Simulation summary

Sr2Rh3CuGa4 [P-4m2]; r²SCAN; minimum Cu–Ga interatomic distance: 2.50 Å; minimum Rh–Ga interatomic distance: 2.50 Å; minimum Sr–Ga interatomic distance: 3.30 Å